First-principles data

With r²SCAN, we obtain for Mg as a dilute alloying solute in rhombohedral Zr$_{3}$C$_{2}$ (R-3m) a dissolution energy of magnesium of 1.68 eV, a ΔH$_{sol}$(Mg) at saturation of 1.70 eV and a ΔV per Mg atom of -0.4 Å3.
Calculations on a dilute Mg solute in Ti3N (R-3c) with r²SCAN yield a dissolution energy of magnesium of 1.54 eV, a ΔH$_{sol}$(Mg) at saturation of 1.54 eV and a ΔV per Mg atom of 1.5 Å3.
Calculations on a dilute Mg solute in TiFeGe2 (Pbam) with r²SCAN yield a dissolution energy of magnesium of 0.02 eV, a ΔH$_{sol}$(Mg) at saturation of 0.54 eV and a ΔV per Mg atom of 2.9 Å3.
With r²SCAN, we obtain for Mg as a dilute alloying solute in monoclinic Fe$_{3}$Ir$_{2}$ (C2/m) a dissolution energy of magnesium of -0.04 eV, a ΔH$_{sol}$(Mg) at saturation of 0.50 eV and a ΔV per Mg atom of 4.1 Å3.
With r²SCAN, we obtain for Mg as a dilute alloying solute in orthorhombic Ti$_{2}$Rh$_{5}$Al (Pbam) a dissolution energy of magnesium of -0.52 eV, a ΔH$_{sol}$(Mg) at saturation of 0.57 eV and a ΔV per Mg atom of 0.9 Å3.
With r²SCAN, we obtain for Mg as a dilute alloying solute in hexagonal Zr$_{2}$GeN (P6$_{3}$/mmc) a dissolution energy of magnesium of -0.08 eV, a ΔH$_{sol}$(Mg) at saturation of 0.42 eV and a ΔV per Mg atom of -3.5 Å3.